Computed values

[r²SCAN+rVV10 with HSE06 band edges] TiO2(101) [P4_2/mnm]/CrSBr(001) [Pmmn] stack: valence-band offset (film minus the substrate) = 0.160 eV, conduction-band offset (film minus the substrate) = 1.80 eV
[r²SCAN+rVV10] LiF(100) [Fm-3m] on a GaGeTe(0001) [R-3m] substrate: interfacial work of separation = 0.203 J m-2, shortest interatomic distance across the interface = 3.30 Å, interface dipole = 0.0511 eV
[r²SCAN+rVV10] Fm-3m ZrN(100) on Fm-3m NaF(100): shortest interatomic distance across the interface = 2.37 Å, interface dipole = 2.10 eV
[r²SCAN+rVV10] Y6CN2 (C2/m): D_calc = 4.89 g/cm³, decomposition energy ΔEd (compound minus competing phases) = 40 meV per atom, cohesion energy = 5.83 eV per atom, electronic density of states at the Fermi level N(EF) = 0.47 per eV per atom
[r²SCAN+rVV10] P63/m Si3N4(10-10) on Fm-3m BaO(100): interfacial work of separation = 2.49 J m-2, shortest interatomic distance across the interface = 1.64 Å, interface dipole = 3.38 eV
[r²SCAN+rVV10 with HSE06 band edges] NaBr(100) [Fm-3m]/NiO(100) [Fm-3m] stack: valence-band offset (film minus the substrate) = -1.56 eV, conduction-band offset (film minus the substrate) = -0.852 eV
[r²SCAN+rVV10 with HSE06 band edges] Ti(10-10) [P6_3/mmc] deposited on Sr2Sn(100) [Pnma] (remark: this method failed a lab check: a barrier's change between two metals on one substrate): n-type Schottky barrier = 0.0931 eV, p-type Schottky barrier = 0.435 eV
[r2SCAN] WTa5C3 (P3m1): formation energy = -0.59 eV per atom
[r2SCAN] PbZn8Sn3O16 (P2), (110) surface: surface energy = 1.16 J m-2
[HSE06+SOC] GaN/In0.1875Al0.8125N on GaN(0001): conduction-band offset (second layer minus the first layer) = 0.309 eV, calculated energy gap of the first layer = 3.22 eV, calculated energy gap of the second layer = 3.67 eV
[r²SCAN+rVV10] LaBi(100) [Fm-3m] on a SnO2(100) [P4_2/mnm] substrate, coincidence cell 2: shortest interatomic distance across the interface = 2.25 Å, interface dipole = -2.31 eV
[r²SCAN+rVV10] CuI(100) [F-43m] on a ZnTe(100) [F-43m] substrate, coincidence cell 2: interfacial work of separation = 1.18 J m-2, shortest interatomic distance across the interface = 2.51 Å, interface dipole = 0.193 eV